First-principles data

Task: estimate the HSE06 hybrid DFT result for the Ni_C defect in cubic diamond (carbon) (charge -1, spin 3/2, about Td symmetry, nucleus: Ni with 4 C at 1.77 Å, part of the defect and with the most spin) (remark: transition-metal guests' couplings missed their lab check; much of the isotropic part may be the PAW potential's error; the orbital term is left out, and may be large).
Answer: principal ⁶¹Ni hyperfine value (smallest in size) 33.3 MHz, principal ⁶¹Ni hyperfine value (middle in size) 33.3 MHz, principal ⁶¹Ni hyperfine value (largest in size) 33.3 MHz and core-polarization part of the isotropic ⁶¹Ni hyperfine coupling 31.7 MHz